Computed values

Q: What does r²SCAN give for Mo₃FeZnLiO₈ (space group R3m)?
A: The largest atomic moment is 3.31 μB, the magnetisation is 0.00 T and the lead of parallel spins over the best other order is -5 meV per magnetic atom.